## GdNi4As2 (P42/mnm)
DFT-r2SCAN results
density of states within about 0.4 eV of the Fermi level: 0.758 states/eV per atom
spin polarisation near the Fermi level: -6.73 %
largest spin moment on one atom: 7.069 μB

## NiAs-type PtSn
DFT (LDA) results
density of states within about 0.4 eV of the Fermi level: 0.393 states/eV per atom

## Y3Ir2In4 (No. 174)
rVV10 results
density of states within about 0.4 eV of the Fermi level: 0.581 states/eV per atom

## body-centered cubic tantalum
DFT-PBEsol results
density of states within about 0.4 eV of the Fermi level: 1.276 states/eV per atom

## IrCuAl2 (Cmme), neutral Al-on-Cu antisite, 32-atom cell
vdW-DF2 results
density of states within about 0.4 eV of the Fermi level: 0.253 states/eV per atom

## WMoRh2Co4 (No. 38), rhenium on the molybdenum site, 1-in-4 replacement
optPBE-vdW results
density of states within about 0.4 eV of the Fermi level: 0.863 states/eV per atom
spin polarisation near the Fermi level: -2.00 %
net spin moment of the cell: 6.325 μB
largest spin moment on one atom: 0.526 μB

## Ca3PdIn3Ge2 (No. 157), arsenic on the germanium site, 1-in-6 replacement
HSEsol results
remark: doubtful: the k-mesh, or the interpolation on it, may be too coarse
density of states within about 0.4 eV of the Fermi level: 0.203 states/eV per atom

## Ir2ZnGa (Fm-3m), neutral Ga vacancy, 32-atom cell
DFT-HSE06 results
remark: doubtful
density of states within about 0.4 eV of the Fermi level: 0.255 states/eV per atom